Q: What does r²SCAN give for the 197Au Mössbauer spectrum of La2AuZn3 (Fmmm)?
A: The Au Mössbauer ΔEQ is 4.37 mm/s, the main component Vzz of the EFG tensor at Au is 41.1 ×10²¹ V/m² and the Au quadrupolar asymmetry parameter ηQ is 0.12.

Q: What does r²SCAN give for the 197Au Mössbauer spectrum of Nb3PdAu (I4mm)?
A: The Au Mössbauer ΔEQ is -1.33 mm/s, the main component Vzz of the EFG tensor at Au is -12.5 ×10²¹ V/m² and the Au quadrupolar asymmetry parameter ηQ is 0.00.

Task: estimate the r²SCAN result for the 197Au Mössbauer spectrum of Sc4Pd2PtAu (R-3m).
Answer: Au Mössbauer ΔEQ -0.06 mm/s, main component Vzz of the EFG tensor at Au -0.59 ×10²¹ V/m² and Au quadrupolar asymmetry parameter ηQ 0.00

Q: What does r²SCAN give for the 193Ir Mössbauer spectrum of Sc2NiIrIn4 (Amm2)?
A: The Ir Mössbauer ΔEQ is 1.06 mm/s, the main component Vzz of the EFG tensor at Ir is 6.80 ×10²¹ V/m² and the Ir quadrupolar asymmetry parameter ηQ is 0.28.

Q: What does r²SCAN give for the 197Au Mössbauer spectrum of Ba8IrAu2 (C2/m)?
A: The Au Mössbauer ΔEQ is 0.32 mm/s, the main component Vzz of the EFG tensor at Au is 2.96 ×10²¹ V/m² and the Au quadrupolar asymmetry parameter ηQ is 0.27.

Q: What does r²SCAN give for the 193Ir Mössbauer spectrum of Sc5IrAu2 (Pbam)?
A: The Ir Mössbauer ΔEQ is 6.81 mm/s, the main component Vzz of the EFG tensor at Ir is 38.4 ×10²¹ V/m² and the Ir quadrupolar asymmetry parameter ηQ is 0.98.

Q: What does r²SCAN give for the 197Au Mössbauer spectrum of Rb2PtAuO4 (Amm2)?
A: The Au Mössbauer ΔEQ is 2.27 mm/s and the main component Vzz of the EFG tensor at Au is 18.8 ×10²¹ V/m².

Task: estimate the r²SCAN result for the 193Ir Mössbauer spectrum of Sc11Ir4Ga9 (Cmmm).
Answer: Ir Mössbauer ΔEQ 5.22 mm/s, main component Vzz of the EFG tensor at Ir 29.8 ×10²¹ V/m² and Ir quadrupolar asymmetry parameter ηQ 0.93

Task: estimate the r2SCAN+rVV10 result for the 197Au Mössbauer spectrum of Rb3AuBrCl (P21/m).
Answer: Au Mössbauer ΔEQ 0.29 mm/s, main component Vzz of the EFG tensor at Au 2.69 ×10²¹ V/m² and Au quadrupolar asymmetry parameter ηQ 0.34

Task: estimate the r²SCAN result for the 193Ir Mössbauer spectrum of Ca3Ir(CN)3 (P63/m).
Answer: Ir Mössbauer ΔEQ 4.46 mm/s, main component Vzz of the EFG tensor at Ir 28.9 ×10²¹ V/m² and Ir quadrupolar asymmetry parameter ηQ 0.00

Task: estimate the r²SCAN result for the 193Ir Mössbauer spectrum of Rh4Ir2Pt3 (C2/m).
Answer: Ir Mössbauer ΔEQ -0.27 mm/s, main component Vzz of the EFG tensor at Ir -1.70 ×10²¹ V/m² and Ir quadrupolar asymmetry parameter ηQ 0.49

Q: What does r²SCAN give for the 193Ir Mössbauer spectrum of Sc6IrCu5 (Cmmm)?
A: The Ir Mössbauer ΔEQ is 0.78 mm/s, the main component Vzz of the EFG tensor at Ir is 4.63 ×10²¹ V/m² and the Ir quadrupolar asymmetry parameter ηQ is 0.77.

Q: What does r²SCAN give for the 197Au Mössbauer spectrum of ZrAu2Zn3 (P6/mmm)?
A: The Au Mössbauer ΔEQ is -1.11 mm/s, the main component Vzz of the EFG tensor at Au is -10.4 ×10²¹ V/m² and the Au quadrupolar asymmetry parameter ηQ is 0.00.

Q: What does r²SCAN give for the 193Ir Mössbauer spectrum of VCrIrPt (Pmmm)?
A: The Ir Mössbauer ΔEQ is 1.05 mm/s, the main component Vzz of the EFG tensor at Ir is 5.98 ×10²¹ V/m² and the Ir quadrupolar asymmetry parameter ηQ is 0.95.

Task: estimate the r²SCAN result for the 193Ir Mössbauer spectrum of Mn2Ni2IrPtAl2 (P-4m2).
Answer: Ir Mössbauer ΔEQ 0.10 mm/s, main component Vzz of the EFG tensor at Ir 0.66 ×10²¹ V/m² and Ir quadrupolar asymmetry parameter ηQ 0.00

Q: What does r²SCAN give for the 193Ir Mössbauer spectrum of Sr6Ca3Ir (Cmcm)?
A: The Ir Mössbauer ΔEQ is -0.59 mm/s, the main component Vzz of the EFG tensor at Ir is -3.80 ×10²¹ V/m² and the Ir quadrupolar asymmetry parameter ηQ is 0.26.

Task: estimate the r²SCAN result for the 193Ir Mössbauer spectrum of WFeNiIr (I-4m2).
Answer: Ir Mössbauer ΔEQ -1.61 mm/s, main component Vzz of the EFG tensor at Ir -10.4 ×10²¹ V/m² and Ir quadrupolar asymmetry parameter ηQ 0.00

Task: estimate the r²SCAN result for the 197Au Mössbauer spectrum of CuAuAl (Ama2).
Answer: Au Mössbauer ΔEQ -2.07 mm/s, main component Vzz of the EFG tensor at Au -19.5 ×10²¹ V/m² and Au quadrupolar asymmetry parameter ηQ 0.02

Task: estimate the r2SCAN+rVV10 result for the 197Au Mössbauer spectrum of La2AuGaTe5 (Cmc21).
Answer: Au Mössbauer ΔEQ 2.90 mm/s, main component Vzz of the EFG tensor at Au 27.3 ×10²¹ V/m² and Au quadrupolar asymmetry parameter ηQ 0.10

Q: What does r2SCAN+rVV10 give for the 197Au Mössbauer spectrum of RbAuI6 (P-1)?
A: The Au Mössbauer ΔEQ is 1.46 mm/s, the main component Vzz of the EFG tensor at Au is 13.1 ×10²¹ V/m² and the Au quadrupolar asymmetry parameter ηQ is 0.56.

Task: estimate the r²SCAN result for the 193Ir Mössbauer spectrum of NbRhIrGa (I-4m2).
Answer: Ir Mössbauer ΔEQ -0.47 mm/s, main component Vzz of the EFG tensor at Ir -3.06 ×10²¹ V/m² and Ir quadrupolar asymmetry parameter ηQ 0.00

Task: estimate the r²SCAN result for the 193Ir Mössbauer spectrum of La6Rh2IrPt (R3).
Answer: Ir Mössbauer ΔEQ -1.46 mm/s, main component Vzz of the EFG tensor at Ir -9.48 ×10²¹ V/m² and Ir quadrupolar asymmetry parameter ηQ 0.00

Q: What does r²SCAN give for the 197Au Mössbauer spectrum of LaAu2Ga2 (I4/mmm)?
A: The Au Mössbauer ΔEQ is -0.09 mm/s.

Task: estimate the r²SCAN result for the 193Ir Mössbauer spectrum of Y2IrSi2 (P4/mbm).
Answer: Ir Mössbauer ΔEQ 0.86 mm/s, main component Vzz of the EFG tensor at Ir 5.55 ×10²¹ V/m² and Ir quadrupolar asymmetry parameter ηQ 0.00